{"compound": "SnGe₂SiO₈", "space_group": "Pm", "method": "PBE", "theoretical density [g cm⁻³]": 5.829, "⟨d_NN⟩ [Å]": 1.882, "a [Å]": 4.492, "lattice parameter b [Å]": 2.942, "c lattice constant [Å]": 9.055, "lattice angle β of the conventional cell [degrees]": 90.70}
{"compound": "NbSnSe₄", "space_group": "P3̄m1", "system": "neutral Sn monovacancy (V_Sn), 24-atom cell", "method": "LDA", "density of electronic states g(E) within roughly 0.4 eV on either side of the Fermi level [states/eV per atom]": 0.643}
{"compound": "TiWTaC₃", "space_group": "Imm2", "system": "neutral C monovacancy (V_C) (site 3 of 3), 30-atom cell", "method": "PBE", "density of electronic states g(E) within roughly 0.4 eV on either side of the Fermi level [states/eV per atom]": 0.359}
{"compound": "bcc Mo", "method": "PBEsol", "density of electronic states g(E) within roughly 0.2 eV on either side of the Fermi level [states/eV per atom]": 0.621, "average v_F [10⁵ m/s]": 7.969}
{"compound": "tetradymite-type Bi₂Se₂Te", "system": "nanosheet, 3 layers", "method": "PBE+D3(BJ)", "cleavage energy [J m⁻²]": 0.42}
{"compound": "MgZnSi₂O₆", "space_group": "R3", "method": "SevenNet-0 (machine-learned potential)", "V/N [Å3/atom]": 9.2}
{"compound": "Bi2Sb2SeTe5", "space_group": "C2/m", "method": "r2SCAN+D3(BJ)", "calculated band gap E_g [eV]": 0.30}
{"compound": "ordered AlP₀.₂₅As₀.₇₅", "space_group": "R3m", "system": "O substituting for P (O_P), 1 in 4", "method": "r2SCAN", "substitution energy E_sub [eV]": -1.17}
{"compound": "rutile NiF₂", "space_group": "P4₂/mnm", "system": "Cr substituting for Ni (Cr_Ni), 1 in 8", "method": "PBEsol", "remark": "not the ground state", "a [Å]": 4.640, "c lattice constant [Å]": 3.084, "⟨d_NN⟩ (dopant site, 6-fold coordination) [Å]": 1.927, "change in cell volume per atom [%]": 1.254}
{"compound": "LaCl₃", "system": "film, in (0001) orientation,, about 9 Å thick, with I for the outermost Cl", "method": "PBE", "⟨d_NN⟩ [Å]": 2.951, "thickness excluding van der Waals radii [Å]": 7.763, "distance from a substituent to the closest unsubstituted atom of the slab [Å]": 3.094}
{"compound": "FePS₃", "space_group": "C2/m", "system": "nanosheet, 1 layer", "method": "rev-vdW-DF2", "largest on-site spin moment [Bohr magnetons]": 3.217}
{"compound": "ordered CdSe₀.₂₅Te₀.₇₅", "space_group": "P3m1", "system": "P substituting for Te (P_Te) (site 1 of 3), 1 in 12", "method": "PET-OMat-S+D3(BJ) (machine-learned potential)", "substitution energy E_sub [eV]": 1.07}
{"compound": "ZrTi2N3", "space_group": "I4/mmm", "system": "neutral N vacancy (next to 5 Ti and 1 Zr), 30-atom cell, from the pure elements", "method": "r2SCAN", "E_form [eV]": 3.26}
{"compound": "Ga₂AlAsSb₂", "space_group": "F222", "method": "r2SCAN", "V/N [Å3/atom]": 21.9}
{"compound": "WMoS2Te2", "space_group": "P3m1", "system": "neutral Mo-on-W antisite (next to 6 Te), 36-atom cell, from the pure elements", "method": "rSCAN", "remark": "doubtful: it includes the strain energy of another functional's geometry", "E_form [eV]": -0.68}
{"compound": "Hg₃AsSe₃SI", "space_group": "P6₃mc", "system": "nanosheet, 3 layers", "method": "PBEsol+D3(BJ)", "electron effective mass m* [m_e]": 0.22}